Calculated properties

Within DFT-PBEsol, CuPd2Zr [I4/mmm] ((110) biaxial strain, ε∥ = -4.5%, ε⊥ = 0) is found to have a mean density of states in a window of roughly ±0.2 eV centred on EF of 0.356 states/eV per atom, a mean Fermi speed of 5.498 10⁵ m/s, a strain-induced change in total energy of 95.20 meV per atom and a mean in-plane stress (negative in compression) of -24.84 GPa. post-aragonite BaCO3 was studied in DFT-HSE06, where its theoretical bandgap energy equals 6.5 eV. Within GLLB-SC, SnY2Te4 [Cm] (external pressure of 1.5 GPa) is found to have a hole effective mass mh* harmonically averaged over directions of 0.649 m_e. ZnCd5S4Te2 [P3m1] was studied in DFT-PBEsol, where its single-crystal elastic constant C44 equals 12.78 GPa, its ν_VRH equals 0.370, its vL (polycrystal) equals 3.751 km s⁻¹, its isotropic aggregate VS equals 1.706 km s⁻¹ and its ΘD (elastic) equals 191.4 K.